Calculated properties

formula  space group  case  method  result
FePt2Ni  Pmmm  +1.2% uniaxial strain along [001]  GGA-PBE  density of states within about 0.2 eV of the Fermi level 1.010 states/eV per atom; mean Fermi velocity 3.210 10⁵ m/s; spin polarisation near the Fermi level -43.62 %; largest spin moment on one atom 3.064 μB
Ba2TiRuO6  P4/mmm  -  rSCAN  density of states within about 0.2 eV of the Fermi level 0.147 states/eV per atom; spin polarisation near the Fermi level -81.38 %
Ru3Re  P6_3/mmc  +2.25% biaxial (10-10) strain at constant perpendicular cell length  GGA-PBE  density of states within about 0.2 eV of the Fermi level 0.738 states/eV per atom
In2Ag  I4/mmm  pressurized to 1 GPa  WC  density of states within about 0.2 eV of the Fermi level 0.430 states/eV per atom; mean Fermi velocity 11.54 10⁵ m/s
GeSb  Pm-3m  -  r²SCAN  density of states within about 0.2 eV of the Fermi level 0.503 states/eV per atom; mean Fermi velocity 14.77 10⁵ m/s
PdAuSn8  C222  +1% biaxial strain in the (001) plane  GGA-PBE  density of states within about 0.2 eV of the Fermi level 0.436 states/eV per atom; mean in-plane stress, positive in tension 0.818 GPa
Pb4As  I4/mmm  -  revTPSS  density of states within about 0.2 eV of the Fermi level 0.488 states/eV per atom
Nb3TaN4  Pmm2  -1.5% biaxial (001) strain at constant perpendicular cell length  AM05  density of states within about 0.2 eV of the Fermi level 0.190 states/eV per atom